Within DFT (PBE), a (1 0 0)-oriented γ-TiCu surface (t_film = 7.8 Å) is found to have a γ_surf of 2.0 J m⁻².
Within DFT (PBE), a (11-20)-oriented TaMoCN surface (P-6m2, no. 187) (t_film = 5.4 Å) (remark: doubtful: it includes the strain energy of another functional's geometry) is found to have a γ_surf of 1.0 J m⁻².
Within DFT (PBEsol), a (1 1 0)-oriented LiIn surface (Pm-3m, no. 221) (t_film = 14.2 Å) is found to have a γ_surf of 0.5 J m⁻².
a (1 1 0)-oriented lead telluride surface (Fm-3m, no. 225) (t_film = 9.0 Å) was studied in r2SCAN+rVV10, where its γ_surf equals 0.4 J m⁻².
a (0 1 0)-oriented ordered Cs0.2K0.8 surface (C2/m, no. 12) (t_film = 11.0 Å) was studied in PET-MAD-S 1.6 (machine-learned potential), where its γ_surf equals 0.1 J m⁻².
The (111) surface of PbF2 (Fm-3m) (13.8 Å film) was studied in PW91 (remark: doubtful: it includes the strain energy of another functional's geometry), where its γ_surf equals 0.2 J m⁻².
a (11-20)-oriented MgPb surface (R-3m, no. 166) (t_film = 7.1 Å) was studied in PET-OMat-S (machine-learned potential), where its γ_surf equals 0.4 J m⁻².
Within DFT (PBEsol), the (10-10) surface of wurtzite AlN (P63mc) (10.8 Å film) (remark: doubtful: it includes the strain energy of another functional's geometry) is found to have a γ_surf of 2.3 J m⁻².
Within r2SCAN+SOC, a (0 1 0)-oriented ordered W0.75Mo0.25 surface (Cmmm, no. 65) (t_film = 4.5 Å) is found to have a γ_surf of 3.3 J m⁻².
a (0 0 1)-oriented ordered Al0.5Ga0.5P surface (Pmmn, no. 59) (t_film = 14.4 Å) was studied in PET-OMAD-S (machine-learned potential), where its γ_surf equals 0.8 J m⁻².
The (0001) surface of hexagonal Gd2O3 (P-3m1) (5.8 Å film) was studied in LDA+U (remark: doubtful: it includes the strain energy of another functional's geometry), where its γ_surf equals 1.1 J m⁻².
In the lab, Cd (phase not stated) shows a mean surface energy of 0.675 J/m² (563 to 573 K). The (101) surface of Cd (I4/mmm) (13.9 Å film) was studied in r2SCAN+rVV10 (remark: doubtful: it includes the strain energy of another functional's geometry), where its γ_surf equals 0.9 J m⁻².
Within WC, the (010) surface of SnSiO4 (Cmmm) (12.9 Å film) (remark: doubtful: it includes the strain energy of another functional's geometry) is found to have a γ_surf of 1.2 J m⁻².
In experiments on K (bcc, Im-3m), the mean surface energy is 0.149 J/m². Within WC, the (110) surface of K (Im-3m) (18.7 Å film) (remark: doubtful: it includes the strain energy of another functional's geometry) is found to have a γ_surf of 0.1 J m⁻².
a (1 1 0)-oriented CsCl-type PdAl surface (t_film = 8.7 Å) was studied in DFT (PBEsol) (remark: doubtful: it includes the strain energy of another functional's geometry), where its γ_surf equals 1.5 J m⁻².
Within rSCAN, a (0001)-oriented α-gallium oxide surface (t_film = 6.8 Å) (remark: doubtful: it includes the strain energy of another functional's geometry) is found to have a γ_surf of 1.3 J m⁻².
Within PET-MAD-S 1.6+D3(BJ) (machine-learned potential), a (11-20)-oriented YAlN2 surface (R-3m, no. 166) (t_film = 6.4 Å) is found to have a γ_surf of 1.9 J m⁻².
a (1 0 0)-oriented LaPd2Sb2 surface (P4/nmm, no. 129) (t_film = 9.3 Å) was studied in DFT-LDA (remark: doubtful: it includes the strain energy of another functional's geometry), where its γ_surf equals 1.0 J m⁻².
a (0 1 0)-oriented BaAu2PbO4 surface (C2/m, no. 12) (t_film = 5.7 Å) was studied in PW91 (remark: doubtful: it includes the strain energy of another functional's geometry), where its γ_surf equals 0.5 J m⁻².
As measured, Cu (Fm-3m) has a mean surface energy of 1.65 J/m². The (0001) surface of hcp Cu (P63/mmc) (4.1 Å film) was studied in EAM (force field), where its γ_surf equals 1.2 J m⁻².
In the lab, Ni (Fm-3m) shows a mean surface energy of 2.28 J/m² (solid-vapor surface). Within DFT (PBE), a (3 1 1)-oriented face-centered cubic nickel surface (t_film = 14.5 Å) (remark: doubtful: it includes the strain energy of another functional's geometry) is found to have a γ_surf of 2.8 J m⁻².
Within DFT (PBE), a (0 1 0)-oriented LiSbSe2 surface (Cm, no. 8) (t_film = 8.6 Å) is found to have a γ_surf of 0.2 J m⁻².
a (0 1 0)-oriented Ti2N2O surface (Cmc2_1, no. 36) (t_film = 6.1 Å) was studied in PBEsol+U (remark: doubtful: it includes the strain energy of another functional's geometry), where its γ_surf equals 1.5 J m⁻².
When ZrO2 (monoclinic, P21/c) is measured, the mean surface energy is 2.9 J/m² (surface enthalpy, hydrated surface, averaged over facets, calorimetry on nanoparticles). Within MACE-MPA-0+D3(BJ) (machine-learned potential), a (1 0 0)-oriented zirconia surface (Pca2_1, no. 29) (t_film = 13.1 Å) (remark: doubtful: the cells may differ in a second way, such as a distortion that only some of them made, so their differences needn't come from the stated change) is found to have a γ_surf of 1.4 J m⁻².